r2SCAN with HSE06 band edges run on NdCuS2 (No. 14), Mn(Cu), in the growth regime where the defect forms most readily finished: defect formation energy E^f for a mid-gap Fermi level = 0.73 eV
r2SCAN with HSE06 band edges run on rock-salt BaO (Fm-3m), F on O's site, in the growth that favours it most (remark: further charges may be stable) finished: defect formation energy E^f for a mid-gap Fermi level = -1.43 eV